[HSE06 ΔSCF on r2SCAN geometries] cubic ZnSe, defect pair of an interstitial hydrogen atom and an interstitial hydrogen atom (H_i–H_i), charge 0, atom: Se with 4 Zn at 2.44 to 2.49 Å, 2.9 Å from the defect (remark: such values missed their lab check, which had only other elements): change in selenium 3d binding energy from its perfect-crystal value = -0.06 eV